MgSi2O5 (Pbcn), (001) surface by r²SCAN → ionization energy 6.1 eV
F5H2K3O2Zn2 (C2, #5), (001) slab by r²SCAN → ionization energy 4.8 eV
CuHf3In3Na2S12 (P-1, #2), (001) slab by r2SCAN+rVV10 → ionization energy 6.3 eV
AlCu2InO4 (P2/c, #13), (12-1) slab by r²SCAN → ionization energy 4.7 eV
RbAg2NbS4 (I222), (100) surface by r²SCAN → ionization energy 5.6 eV
Ba3OSn (Imma, #74), (121) slab by r2SCAN+rVV10 → ionization energy 1.8 eV
B12CuLiSi2 (Pc, #7), (010) slab by r²SCAN → ionization energy 5.0 eV
cuprous oxide (Cu2O) (Cmme, #67), (081) slab by r2SCAN+U+rVV10 → ionization energy 5.8 eV [lab value: Cu2O (Pn-3m): ionisation energy = 5.15 eV (photoemission threshold)]